Relaxed structures from a DFT study of the aqueous equilibrium [Pb(C2H4NO2)(H2O)3]⁺ + C2H4NO2⁻ ⇌ [Pb(C2H4NO2)2] + 3 H2O; ligand, in any protonation state: glycinate

They can include metastable forms and fragments. Learned potentials proposed many of the starting structures.

A dissolved species (4 C, 8 H, 2 N, 4 O and 1 Pb atoms, singlet), relaxed in B3LYP-D4 in a continuum of water:
19
pbc="F F F"
Pb -0.948 1.518 1.243
N -1.198 -0.921 0.809
C 0.033 -1.675 1.075
C 0.873 -1.083 2.215
O 0.655 0.129 2.545
O 1.748 -1.812 2.727
H -1.526 -1.086 -0.145
H -1.949 -1.227 1.434
H -0.17 -2.733 1.298
H 0.665 -1.644 0.174
N 0.901 1.393 -0.418
C 0.461 0.888 -1.725
C -0.988 1.266 -2.065
O -1.752 1.611 -1.104
O -1.343 1.176 -3.258
H 1.248 2.352 -0.502
H 1.676 0.834 -0.054
H 0.5 -0.213 -1.707
H 1.116 1.227 -2.541

A dissolved species (4 C, 10 H, 2 N, 5 O and 1 Pb atoms, singlet), relaxed in B3LYP-D4 in a continuum of water:
22
pbc="F F F"
Pb -1.287 -0.271 1.024
N 0.542 -1.917 0.271
C 0.16 -2.563 -0.986
C -0.693 -1.669 -1.895
O -0.783 -1.984 -3.099
O -1.297 -0.674 -1.369
H 0.719 -2.611 1
H 1.408 -1.386 0.158
H -0.461 -3.445 -0.758
H 1.028 -2.918 -1.563
N 0.473 1.406 0.483
C 0.093 2.299 -0.617
C -1.397 2.666 -0.605
O -2.178 1.953 0.101
O -1.754 3.632 -1.316
H 1.372 0.96 0.288
H 0.599 1.938 1.348
H 0.684 3.228 -0.618
H 0.287 1.785 -1.571
O 0.591 -0.434 3.115
H 1.497 -0.24 2.828
H 0.4 0.243 3.783

A dissolved species (4 C, 12 H, 2 N, 6 O and 1 Pb atoms, singlet), relaxed in B3LYP-D4 in a continuum of water:
25
pbc="F F F"
Pb 0.237 -1.678 -0.852
N 2.145 -0.595 0.467
C 1.729 -0.303 1.839
C 0.222 -0.061 1.977
O -0.55 -0.482 1.046
O -0.188 0.504 3.01
H 2.318 0.276 -0.043
H 3.005 -1.145 0.451
H 2.256 0.564 2.267
H 1.96 -1.17 2.48
N -2.111 1.617 -1.71
C -1.014 2.273 -0.996
C 0.353 1.625 -1.218
O 0.418 0.563 -1.926
O 1.34 2.168 -0.674
H -2.992 2.08 -1.475
H -1.993 1.731 -2.719
H -1.213 2.225 0.086
H -0.911 3.344 -1.25
O -2.326 -1.047 -1.268
O 0.396 -3.52 1.194
H 0.893 -3.187 1.958
H -2.592 -1.428 -2.119
H -2.263 -0.042 -1.436
H 0.882 -4.311 0.912

A dissolved species (4 C, 8 H, 2 N, 4 O and 1 Pb atoms, singlet), relaxed in B3LYP-D4 in a continuum of water:
19
pbc="F F F"
Pb -1.226 0.006 1.801
N 0.938 0.998 1.07
C 1.901 -0.008 0.609
C 1.768 -1.353 1.337
O 0.675 -1.591 1.948
O 2.725 -2.151 1.256
H 0.78 1.709 0.352
H 1.297 1.489 1.893
H 2.941 0.342 0.7
H 1.714 -0.211 -0.457
N -1.342 -0.998 -0.475
C -1.266 0.005 -1.544
C -1.89 1.354 -1.158
O -2.055 1.598 0.082
O -2.165 2.148 -2.081
H -2.24 -1.488 -0.505
H -0.616 -1.708 -0.589
H -1.734 -0.347 -2.476
H -0.205 0.205 -1.763

A dissolved species with 12 outer waters (4 C, 32 H, 2 N, 16 O and 1 Pb atoms, singlet), relaxed in B3LYP-D4 in a continuum of water:
55
pbc="F F F"
Pb -0.503 -2.258 1.596
N 0.836 -0.108 1.459
C 1.625 -0.06 0.233
C 2.032 -1.435 -0.283
O 1.567 -2.467 0.305
O 2.788 -1.479 -1.283
H 0.211 0.697 1.506
H 1.433 -0.06 2.288
H 2.539 0.546 0.339
H 1.031 0.405 -0.564
N -1.134 -3.574 -0.526
C -1.087 -2.697 -1.693
C -1.461 -1.253 -1.366
O -1.54 -0.918 -0.134
O -1.642 -0.459 -2.313
H -2.078 -3.937 -0.375
H -0.511 -4.376 -0.641
H -1.734 -3.039 -2.516
H -0.058 -2.67 -2.084
O 0.036 1.742 -2.384
H -0.579 0.974 -2.33
H 0.897 1.367 -2.687
O -1.824 2.151 3.291
H -2.121 1.917 2.383
H -0.959 2.603 3.154
O 1.774 0.929 4.177
H 0.896 0.581 4.472
H 2.267 1.115 4.991
O 0.745 3.176 2.802
H 0.66 3 1.839
H 1.208 2.402 3.192
O -2.47 1.502 0.679
H -2.162 0.627 0.338
H -2.994 1.914 -0.05
O -1.754 3.704 -3.019
H -1.017 3.065 -2.863
H -1.426 4.552 -2.682
O 2.661 -3.744 -2.902
H 2.743 -2.922 -2.367
H 2.335 -4.387 -2.24
O -0.118 2.914 0.17
H 0.094 2.526 -0.707
H -0.961 2.464 0.408
O -0.782 0.096 4.739
H -0.989 -0.756 4.328
H -1.246 0.776 4.183
O 1.658 -5.051 -0.587
H 2.286 -5.58 -0.074
H 1.72 -4.136 -0.216
O -3.774 2.763 -1.392
H -4.3 2.165 -1.944
H -3.066 3.107 -1.993
O 2.433 0.559 -3.124
H 3.189 1.164 -3.084
H 2.626 -0.136 -2.449

A dissolved species with 12 outer waters (4 C, 34 H, 2 N, 17 O and 1 Pb atoms, singlet), relaxed in B3LYP-D4 in a continuum of water:
58
pbc="F F F"
Pb -0.76 -0.275 2.385
N 1.026 -1.786 1.442
C 0.406 -2.869 0.681
C -0.741 -2.365 -0.194
O -1.092 -3.062 -1.174
O -1.306 -1.271 0.134
H 1.623 -2.154 2.184
H 1.608 -1.228 0.812
H -0.027 -3.604 1.38
H 1.126 -3.405 0.044
N 0.811 1.492 1.58
C 0.392 2.18 0.359
C -1.121 2.338 0.245
O -1.854 1.686 1.044
O -1.554 3.093 -0.667
H 1.757 1.121 1.461
H 0.851 2.146 2.366
H 0.855 3.175 0.258
H 0.709 1.587 -0.511
O 1.328 -0.258 4.188
H 2.221 -0.208 3.751
H 1.305 0.452 4.846
O -2.31 -0.197 -2.217
H -2.874 0.593 -2.063
H -2.078 -0.544 -1.325
O 0.219 0.545 -3.029
H 0.217 1.529 -3.008
H -0.701 0.293 -2.767
O -3.852 2.117 -1.745
H -3.054 2.576 -1.379
H -4.311 1.805 -0.932
O 2.848 -2.946 -2.487
H 2.102 -3.598 -2.468
H 3.551 -3.354 -1.958
O -4.519 1.219 0.803
H -3.563 1.436 0.946
H -5.007 1.844 1.359
O 3.674 0.626 0.355
H 3.044 0.21 -0.293
H 3.675 1.572 0.152
O 1.936 -0.647 -1.245
H 2.27 -1.453 -1.704
H 1.33 -0.198 -1.883
O 0.598 -2.897 4.651
H 0.872 -1.955 4.591
H 0.523 -3.075 5.6
O 3.703 -0.31 2.922
H 3.704 0.063 2.005
H 4.439 0.125 3.377
O -0.005 3.342 -2.896
H -0.536 3.342 -2.06
H 0.819 3.799 -2.67
O 0.681 -4.623 -2.475
H 0.829 -5.438 -1.973
H 0.016 -4.108 -1.944
O -5.378 3.769 -3.326
H -4.836 3.2 -2.726
H -5.586 4.554 -2.799

A dissolved species with 12 outer waters (4 C, 36 H, 2 N, 18 O and 1 Pb atoms, singlet), relaxed in B3LYP-D4 in a continuum of water:
61
pbc="F F F"
Pb -0.238 0.2 -1.562
N -0.34 -2.356 -1.049
C 0.187 -2.632 0.282
C 1.322 -1.692 0.68
O 2.031 -2.012 1.666
O 1.481 -0.62 0.018
H -1.304 -2.699 -1.134
H 0.218 -2.825 -1.765
H 0.544 -3.668 0.402
H -0.611 -2.483 1.026
N -0.219 1.838 0.401
C -0.733 1.211 1.617
C -1.854 0.215 1.324
O -2.046 -0.117 0.111
O -2.507 -0.245 2.288
H -0.82 2.61 0.104
H 0.709 2.229 0.556
H -1.105 1.943 2.352
H 0.078 0.648 2.103
O -4.068 -0.614 -1.653
O 2.037 1.862 -2.22
H -3.71 -0.104 -2.416
H -3.449 -0.394 -0.92
H 2.615 1.75 -1.423
H 2.587 1.648 -2.988
O 2.503 3.368 1.894
H 2.838 2.652 1.294
H 3.296 3.802 2.244
O -3.473 -2.746 1.715
H -4.384 -2.801 2.039
H -3.183 -1.818 1.917
O 4.299 -0.916 2.667
H 4.706 -1.669 3.121
H 3.463 -1.274 2.27
O 3.233 1.418 0.159
H 4.157 1.089 0.277
H 2.655 0.619 0.253
O -3.3 -3.21 -1.014
H -3.606 -2.354 -1.394
H -3.371 -3.07 -0.038
O 5.707 0.385 0.747
H 5.285 -0.174 1.449
H 6.045 -0.243 0.09
O -2.247 3.12 -2.082
H -1.308 3.449 -2.075
H -2.783 3.891 -2.321
O 0.313 4.02 -2.037
H 0.521 4.399 -1.15
H 0.948 3.276 -2.146
O -2.992 1.002 -3.66
H -2.658 1.769 -3.13
H -2.203 0.619 -4.072
O -4.821 -5.331 -1.842
H -5.747 -5.088 -1.697
H -4.304 -4.544 -1.533
O 0.873 5.063 0.472
H 1.492 4.482 0.981
H 1.319 5.921 0.419
O 1.772 -4.311 3.135
H 2.309 -4.979 2.684
H 1.841 -3.508 2.564

A dissolved species (2 C, 8 H, 1 N, 4 O and 1 Pb atoms, charge +1, singlet), relaxed in B3LYP-D4 in a continuum of water:
16
pbc="F F F"
Pb -1.524 0.415 1.007
N -0.428 -0.173 -1.126
C 0.969 -0.573 -0.907
C 1.59 0.014 0.367
O 0.801 0.486 1.266
O 2.825 -0.026 0.486
H -0.944 -0.906 -1.618
H -0.48 0.667 -1.707
H 1.609 -0.305 -1.76
H 1.013 -1.667 -0.793
O -1.031 2.741 -0.086
O -1.145 -2.171 1.222
H -1.496 3.461 0.37
H -0.088 2.956 0.006
H -0.204 -2.412 1.2
H -1.469 -2.508 2.073

A dissolved species (2 C, 10 H, 1 N, 5 O and 1 Pb atoms, charge +1, singlet), relaxed in B3LYP-D4 in a continuum of water:
19
pbc="F F F"
Pb -1.352 0.62 0.443
N 0.952 -0.151 -0.009
C 1.055 -0.904 -1.265
C -0.242 -1.624 -1.656
O -0.171 -2.512 -2.528
O -1.329 -1.25 -1.096
H 1.596 0.643 -0.006
H 1.206 -0.738 0.789
H 1.87 -1.643 -1.236
H 1.279 -0.203 -2.083
O 0.277 2.012 2.101
O -0.505 2.143 -1.544
O -0.97 -1.287 2.212
H -0.254 2.551 2.709
H 0.786 1.422 2.68
H -1.212 2.739 -1.842
H -0.272 1.624 -2.332
H -1.67 -1.288 2.885
H -1.044 -2.153 1.778

A dissolved species (2 C, 6 H, 1 N, 3 O and 1 Pb atoms, charge +1, singlet), relaxed in B3LYP-D4 in a continuum of water:
13
pbc="F F F"
Pb 1.813 -0.327 -1.313
N 0.91 0.129 0.942
C -0.493 -0.296 1.025
C -0.843 -1.443 0.069
O -0.052 -1.665 -0.923
O -1.888 -2.08 0.27
H 1.493 -0.404 1.593
H 1.012 1.115 1.195
H -0.774 -0.594 2.046
H -1.138 0.55 0.739
O 0.11 1.335 -2.043
H -0.627 1.454 -1.419
H 0.478 2.225 -2.181

A dissolved species (2 C, 14 H, 1 N, 7 O and 1 Pb atoms, charge +1, singlet), relaxed in B3LYP-D4 in a continuum of water:
25
pbc="F F F"
Pb -0.748 1.195 -0.005
N -0.048 -1.162 -0.387
C 1.394 -1.436 -0.507
C 2.123 -1.151 0.812
O 1.551 -1.515 1.878
O 3.232 -0.556 0.749
H -0.445 -1.723 0.372
H -0.531 -1.445 -1.243
H 1.574 -2.495 -0.764
H 1.812 -0.816 -1.31
O -2.566 0.21 -1.748
O 1.89 1.839 -0.031
O 0.359 1.327 -2.419
O -0.03 0.638 2.498
O -2.825 -0.314 1.028
H 0.511 -0.185 2.416
H 1.208 1.719 -2.149
H -2.533 -1.108 1.505
H 2.496 1.112 0.234
H -3.086 0.905 -2.181
H -0.063 1.999 -2.979
H -3.145 -0.144 -1.05
H -3.344 0.188 1.677
H 2.042 2.545 0.617
H -0.826 0.372 2.985

A dissolved species with 12 outer waters (2 C, 34 H, 1 N, 17 O and 1 Pb atoms, charge +1, singlet), relaxed in B3LYP-D4 in a continuum of water:
55
pbc="F F F"
Pb -0.216 1.133 0.597
N 1.906 0.023 -0.039
C 1.816 -0.703 -1.308
C 0.426 -1.27 -1.587
O 0.299 -2.084 -2.523
O -0.545 -0.859 -0.859
H 2.654 0.721 -0.074
H 2.119 -0.633 0.72
H 2.538 -1.532 -1.363
H 2.044 -0.017 -2.137
O 1.576 2.608 1.903
O 0.343 2.234 -1.655
O 0.046 -0.535 2.661
H 1.187 3.512 1.904
H 1.509 2.254 2.827
H -0.506 2.385 -2.139
H 0.76 3.117 -1.495
H -0.834 -0.978 2.774
H 0.687 -1.252 2.42
O -2.178 -2.555 -3.525
H -2.071 -2.896 -4.425
H -1.259 -2.423 -3.169
O 1.738 4.507 -1.018
H 2.494 3.962 -0.704
H 1.308 4.814 -0.193
O -2.364 -1.815 2.8
H -3.117 -1.206 2.787
H -2.342 -2.222 1.896
O -2.861 -0.146 -2.209
H -2.85 -0.853 -2.885
H -2.083 -0.383 -1.657
O 1.155 1.354 4.274
H 1.927 0.988 4.731
H 0.741 0.589 3.803
O 0.527 5.127 1.476
H 0.855 5.891 1.977
H -0.44 5.206 1.5
O -1.949 -2.877 0.338
H -2.603 -3.259 -0.299
H -1.529 -2.127 -0.144
O -3.596 -3.894 -1.605
H -4.489 -3.516 -1.592
H -3.14 -3.449 -2.362
O 1.869 -2.368 1.829
H 2.398 -2.79 2.522
H 1.372 -3.104 1.384
O -2.082 2.371 -2.926
H -2.403 1.448 -2.758
H -2.003 2.442 -3.889
O 0.398 -4.263 0.547
H -0.501 -3.85 0.483
H 0.272 -5.069 1.068
O 3.566 2.672 0.067
H 2.988 2.647 0.868
H 4.445 2.925 0.384

A dissolved species with 12 outer waters (2 C, 32 H, 1 N, 16 O and 1 Pb atoms, charge +1, singlet), relaxed in B3LYP-D4 in a continuum of water:
52
pbc="F F F"
Pb -1.283 -0.327 0.83
N -0.646 -1.291 -1.363
C 0.635 -2.004 -1.331
C 1.636 -1.395 -0.353
O 1.202 -0.51 0.469
O 2.815 -1.795 -0.392
H -1.388 -1.897 -1.717
H -0.592 -0.495 -2.001
H 1.108 -2.046 -2.324
H 0.464 -3.04 -1.004
O -1.394 1.842 -0.716
O -0.93 -2.793 1.45
H -1.882 2.522 -0.19
H -0.438 2.098 -0.718
H -0.603 -2.753 2.383
H -1.838 -3.181 1.465
O -1.991 1.229 -3.263
H -2.407 1.96 -3.745
H -1.861 1.556 -2.334
O 0.25 -2.451 3.901
H 0.88 -1.724 3.674
H -0.33 -2.077 4.582
O 2.015 -0.492 3.054
H 1.837 0.382 3.433
H 1.724 -0.431 2.108
O -3.633 -1.071 -0.143
H -3.656 -1.028 -1.141
H -4.323 -0.462 0.165
O -3.533 -0.986 -2.815
H -4.392 -0.895 -3.254
H -3.026 -0.169 -3.053
O 4.449 -0.719 1.54
H 3.799 -0.591 2.259
H 3.898 -1.112 0.817
O 3.301 3.559 0.174
H 3.081 3.975 1.022
H 4.018 2.906 0.384
O -3.526 -3.574 1.031
H -4.142 -3.619 1.778
H -3.698 -2.701 0.606
O 5.253 1.703 0.588
H 5.992 1.99 1.144
H 4.965 0.83 0.966
O 1.298 1.98 -0.795
H 1.386 1.152 -0.279
H 1.991 2.593 -0.443
O -2.891 3.593 0.758
H -2.719 3.507 1.709
H -2.752 4.534 0.57
O 0.882 1.107 -3.44
H 1.086 1.438 -2.538
H -0.092 1.173 -3.504

A dissolved species with 12 outer waters (2 C, 38 H, 1 N, 19 O and 1 Pb atoms, charge +1, singlet), relaxed in B3LYP-D4 in a continuum of water:
61
pbc="F F F"
Pb 0.562 0.069 0.509
N -1.824 -0.645 0.881
C -1.962 -2.101 0.966
C -0.844 -2.858 0.243
O -1.061 -4.041 -0.113
O 0.27 -2.272 0.073
H -2.201 -0.191 1.714
H -2.345 -0.281 0.083
H -1.9 -2.408 2.022
H -2.932 -2.452 0.581
O 0.457 -0.731 2.979
O -0.444 -0.075 -1.975
O 3.123 -1.186 0.577
O 1.972 -0.573 -3.074
O -0.659 2.55 1.233
H 0.257 0.105 3.457
H 1.376 -1.003 3.221
H 0.387 -0.317 -2.463
H -0.69 0.826 -2.287
H 3.111 -1.797 -0.195
H 3.681 -0.412 0.319
H 2.342 0.248 -2.679
H 2.358 -1.326 -2.571
H -0.229 2.981 0.46
H -1.628 2.541 1.06
O 4.464 1.112 -0.048
H 3.885 1.459 -0.77
H 5.342 1.02 -0.448
O -3.733 1.481 -1.58
H -3.571 0.522 -1.726
H -3.657 1.631 -0.611
O -2.951 -1.112 -2.281
H -3.095 -1.893 -1.728
H -1.991 -0.895 -2.185
O -1.439 2.42 -2.62
H -2.333 2.16 -2.26
H -1.578 2.671 -3.545
O 2.993 -1.724 3.224
H 3.147 -1.577 2.256
H 3.676 -1.204 3.673
O -0.497 1.709 3.803
H -0.198 2.349 4.466
H -0.426 2.159 2.926
O -3.166 1.036 3.499
H -2.224 1.222 3.725
H -3.311 0.104 3.719
O 1.146 -4.86 -1.531
H 0.335 -4.586 -1.027
H 0.822 -5.141 -2.4
O -3.41 2.269 1.069
H -3.439 1.772 1.924
H -3.934 3.07 1.218
O 0.58 3.382 -1.102
H -0.172 3.133 -1.697
H 0.715 4.332 -1.234
O 2.737 1.918 -2.012
H 1.968 2.451 -1.686
H 3.155 2.464 -2.695
O 2.939 -2.792 -1.673
H 2.286 -3.539 -1.634
H 3.755 -3.176 -2.027

A dissolved species (4 C, 8 H, 2 N, 4 O and 1 Pb atoms, singlet), relaxed in B3LYP-D4 in a continuum of water:
19
pbc="F F F"
Pb 0.08 -1.806 1.218
N -0.313 -1.23 -1.171
C 0.793 -0.468 -1.763
C 2.163 -0.839 -1.179
O 3.177 -0.499 -1.824
O 2.187 -1.438 -0.054
H -0.425 -2.129 -1.647
H -1.199 -0.731 -1.279
H 0.832 -0.577 -2.857
H 0.64 0.601 -1.543
N 0.341 0.645 1.564
C -0.836 1.409 1.133
C -2.155 0.643 1.308
O -2.094 -0.625 1.434
O -3.214 1.303 1.28
H 1.186 0.984 1.099
H 0.495 0.759 2.57
H -0.917 2.374 1.654
H -0.741 1.623 0.056

A dissolved species (4 C, 10 H, 2 N, 5 O and 1 Pb atoms, singlet), relaxed in B3LYP-D4 in a continuum of water:
22
pbc="F F F"
Pb 0.877 -1.494 1.368
N 1.263 0.913 0.897
C 0.315 1.81 1.569
C -0.952 1.121 2.095
O -1.895 1.853 2.453
O -0.963 -0.154 2.173
H 2.228 1.141 1.143
H 1.192 0.99 -0.122
H 0.802 2.26 2.448
H 0.007 2.635 0.91
N -0.75 -1.772 -0.53
C -1.481 -0.636 -1.11
C -0.625 0.332 -1.931
O 0.605 0.079 -2.11
O -1.222 1.336 -2.39
H -0.259 -2.287 -1.266
H -1.428 -2.43 -0.134
H -1.958 -0.066 -0.3
H -2.291 -0.986 -1.773
O 2.368 -1.409 -0.812
H 2.451 -2.303 -1.178
H 1.715 -0.934 -1.4

A dissolved species (4 C, 8 H, 2 N, 4 O and 1 Pb atoms, singlet), relaxed in B3LYP-D4 in a continuum of water:
19
pbc="F F F"
Pb 0.384 -1.771 0.8
N 1.196 -0.259 -1.01
C 2.399 0.477 -0.61
C 2.425 0.828 0.884
O 3.219 1.717 1.256
O 1.662 0.167 1.663
H 0.427 0.385 -1.216
H 1.361 -0.796 -1.864
H 3.28 -0.157 -0.796
H 2.531 1.403 -1.192
N -1.432 -0.155 1.339
C -2.249 0.2 0.173
C -2.364 -0.936 -0.854
O -1.494 -1.868 -0.808
O -3.28 -0.862 -1.699
H -1.032 0.678 1.775
H -2.003 -0.617 2.052
H -1.77 1.043 -0.35
H -3.261 0.523 0.458

A dissolved species with 12 outer waters (4 C, 32 H, 2 N, 16 O and 1 Pb atoms, singlet), relaxed in B3LYP-D4 in a continuum of water:
55
pbc="F F F"
Pb 0.311 -2.599 0.296
N -0.427 -2.665 -2.206
C 0.016 -1.459 -2.9
C 1.351 -0.923 -2.383
O 1.916 -0.021 -3.04
O 1.807 -1.408 -1.295
H 0.057 -3.488 -2.573
H -1.43 -2.82 -2.357
H 0.107 -1.596 -3.991
H -0.724 -0.66 -2.74
N 1.161 -0.531 1.57
C 0.735 0.698 0.91
C -0.592 0.551 0.174
O -1.069 -0.618 0.009
O -1.145 1.595 -0.251
H 2.175 -0.553 1.681
H 0.73 -0.61 2.497
H 0.636 1.545 1.606
H 1.481 0.993 0.158
O -3.455 -2.935 -2.813
H -3.563 -2.217 -2.142
H -3.858 -3.717 -2.407
O 4.188 -1.008 -0.103
H 4.12 -1.547 0.699
H 3.318 -1.127 -0.567
O -4.334 -2.248 1.349
H -4.781 -1.639 1.956
H -4.166 -1.721 0.526
O -3.562 -0.984 -0.916
H -2.621 -0.871 -0.617
H -3.825 -0.063 -1.144
O 0.612 3.665 -0.848
H -0.044 2.963 -0.634
H 1.382 3.177 -1.238
O 4.414 1.712 0.266
H 3.966 1.974 1.104
H 4.346 0.729 0.222
O -0.851 -0.754 3.806
H -1.223 -1.504 3.284
H -0.744 -1.103 4.703
O 2.793 2.345 -1.875
H 2.53 1.472 -2.248
H 3.376 2.132 -1.105
O -1.8 -2.769 2.172
H -1.811 -3.653 2.57
H -2.738 -2.595 1.888
O 1.518 4.502 1.568
H 1.161 4.206 0.687
H 0.735 4.688 2.108
O 3.168 2.585 2.594
H 2.523 3.258 2.257
H 2.619 1.874 2.959
O -3.616 1.734 -1.411
H -2.721 1.706 -0.984
H -4.154 2.296 -0.834

A dissolved species with 12 outer waters (4 C, 34 H, 2 N, 17 O and 1 Pb atoms, singlet), relaxed in B3LYP-D4 in a continuum of water:
58
pbc="F F F"
Pb 2.62 0.332 1.415
N 2.006 0.337 -1.039
C 0.905 -0.568 -1.347
C 0.883 -1.805 -0.457
O 0.055 -2.706 -0.747
O 1.672 -1.85 0.538
H 1.785 1.288 -1.333
H 2.856 0.068 -1.537
H -0.046 -0.045 -1.179
H 0.905 -0.899 -2.398
N 0.871 -0.517 3.198
C -0.488 -0.339 2.698
C -0.627 0.871 1.782
O 0.428 1.415 1.328
O -1.783 1.265 1.485
H 1.024 0.026 4.05
H 1.044 -1.501 3.415
H -1.24 -0.252 3.498
H -0.77 -1.215 2.093
O 3.209 2.924 0.439
H 3.639 2.763 -0.434
H 2.322 3.278 0.198
O 0.581 3.677 -0.151
H 0.295 3.39 -1.048
H 0.379 2.892 0.413
O -1.351 -3.994 1.257
H -0.833 -3.593 0.52
H -2.167 -3.449 1.295
O -2.272 1.113 -1.277
H -2.332 0.129 -1.356
H -2.111 1.266 -0.321
O -2.465 -1.655 -1.39
H -1.568 -2.038 -1.267
H -2.947 -1.916 -0.572
O -3.65 -2.395 1.033
H -3.813 -1.561 1.548
H -4.5 -2.861 1.01
O -3.956 -0.064 2.378
H -3.165 0.454 2.071
H -4.725 0.437 2.067
O 2.079 2.273 -3.78
H 2.099 1.407 -4.215
H 1.193 2.317 -3.343
O 1.051 -3.548 2.604
H 0.128 -3.768 2.347
H 1.353 -2.993 1.844
O 4.271 2.517 -2.112
H 4.733 1.666 -2.158
H 3.483 2.408 -2.701
O -0.346 2.605 -2.553
H -0.875 3.252 -3.075
H -1.005 1.99 -2.144
O 2.649 -5.754 2.882
H 2.064 -4.96 2.796
H 2.882 -5.787 3.821
O -1.755 4.471 -4.05
H -2.482 4.074 -4.555
H -2.188 5.13 -3.484
